Calculated properties

When Rh substituting for Zr (Rh_Zr) in monoclinic zirconium(IV) oxide in #14 (charge 0, spin 1/2, about C1 symmetry, nucleus: O with 1 Rh at 1.90 Å and 2 Zr at 2.10 to 2.19 Å, 1.9 Å from the atom with the most spin) is calculated with DD-PBE0 on HSE06 geometries, the isotropic ¹⁷O hyperfine coupling a is -11.0 MHz, the axial ¹⁷O hyperfine coupling b (A∥ = a + 2b) is -23.0 MHz, the quadrupole coupling eQVzz/h of ¹⁷O is -5.32 MHz and the net spin on the atom (in its Voronoi cell) is 0.136 electrons. We ran PBEsol on HSE06 geometries on a Sn–Li defect pair (Sn_Ga–Li_Ga) in beta-gallium sesquioxide (charge 0, spin 1/2, on the Ga site with 6 O at a mean 2.00 Å and the Ga site with 6 O at a mean 2.00 Å, about C1 symmetry, nucleus: O with 2 Ga at 1.80 Å and 1 Li at 1.97 Å, 2.91 Å from the atom with the most spin) and found that its isotropic ¹⁷O hyperfine coupling a is -9.11 MHz, its axial ¹⁷O hyperfine coupling b (A∥ = a + 2b) is -20.1 MHz, its quadrupole coupling eQVzz/h of ¹⁷O is 3.85 MHz and its net spin on the atom (in its Voronoi cell) is 0.132 electrons. When a K–C defect pair (K_i–C_O) in low quartz (silicon(IV) oxide) (charge +1, spin 1, about C1 symmetry, nucleus: O with 2 Si at 1.62 to 1.63 Å and 1 K at 3.21 Å, 2.74 Å from the atom with the most spin) is calculated with r²SCAN on HSE06 geometries (remark: in a test radical the isotropic part was over 25% off the all-electron value), the isotropic ¹⁷O hyperfine coupling a is -13.8 MHz and the axial ¹⁷O hyperfine coupling b (A∥ = a + 2b) is -1.84 MHz. When a S–Ba defect pair (S_O–Ba_Hf) in monoclinic hafnium(IV) oxide in #14 (charge -1, spin 1/2, on the O site with 3 Hf at a mean 2.08 Å, about C1 symmetry, nucleus: O with 3 Hf at 2.10 to 2.15 Å, 2.54 Å from the atom with the most spin) is calculated with HSE (remark: this charge is never the stable one), the isotropic ¹⁷O hyperfine coupling a is -13.7 MHz, the axial ¹⁷O hyperfine coupling b (A∥ = a + 2b) is -7.54 MHz, the quadrupole coupling eQVzz/h of ¹⁷O is 1.71 MHz, the field-gradient asymmetry η is 0.72, the net spin on the atom (in its Voronoi cell) is 0.045 electrons and the net s spin on the atom (in its PAW sphere) is 0.002 electrons. We ran HSE on a Ga–C defect pair (Ga_Al–C_Al) in corundum (aluminum(III) oxide) (charge +2, spin 1/2, about C1 symmetry, nucleus: O with 4 Al at 1.88 to 2.04 Å, 2.43 Å from the atom with the most spin) and found that its isotropic ¹⁷O hyperfine coupling a is -25.1 MHz, its axial ¹⁷O hyperfine coupling b (A∥ = a + 2b) is -28.7 MHz, its quadrupole coupling eQVzz/h of ¹⁷O is -1.16 MHz, its field-gradient asymmetry η is 0.86, its net spin on the atom (in its Voronoi cell) is 0.165 electrons and its net s spin on the atom (in its PAW sphere) is 0.004 electrons. We ran r²SCAN on HSE06 geometries on a N–F defect pair (N_O–F_O) in tetragonal hafnium(IV) silicate (HfSiO4) in #141 (charge +1, spin 1/2, about Cs symmetry, nucleus: O with 1 Si at 1.63 Å and 2 Hf at 2.11 to 2.29 Å, 2.76 Å from the atom with the most spin, mean of 2 alike) (remark: in a test radical the isotropic part was over 25% off the all-electron value) and found that its isotropic ¹⁷O hyperfine coupling a is -11.7 MHz and its axial ¹⁷O hyperfine coupling b (A∥ = a + 2b) is -5.12 MHz. When an Y–Y defect pair (Y_Zr–Y_Zr) in hafnium zirconate (HfZrO4) in #7 (polar orthorhombic phase, Hf and Zr in alternate (001) planes, charge -1, spin 1/2, about C1 symmetry, nucleus: O with 2 Hf at 2.05 to 2.25 Å and 1 Zr at 2.18 Å, 2.38 Å from the atom with the most spin) is calculated with DD-PBE0 on HSE06 geometries (remark: this charge is never the stable one), the isotropic ¹⁷O hyperfine coupling a is -32.4 MHz, the axial ¹⁷O hyperfine coupling b (A∥ = a + 2b) is -40.1 MHz, the quadrupole coupling eQVzz/h of ¹⁷O is -3.85 MHz and the net spin on the atom (in its Voronoi cell) is 0.244 electrons. We ran DD-PBE0 on HSE06 geometries on Sn on In's site next to Zn on In's site in bixbyite In2O3 in Ia-3 (charge +1, spin 1/2, on the In site with 6 O at a mean 2.19 Å and the In site with 6 O at a mean 2.19 Å, about C1 symmetry, nucleus: O with 3 In at 2.17 to 2.27 Å, with the most spin) (remark: a lower, rearranged state exists) and found that its isotropic ¹⁷O hyperfine coupling a is -45.5 MHz, its axial ¹⁷O hyperfine coupling b (A∥ = a + 2b) is -121 MHz, its quadrupole coupling eQVzz/h of ¹⁷O is -12.9 MHz and its net spin on the atom (in its Voronoi cell) is 0.810 electrons.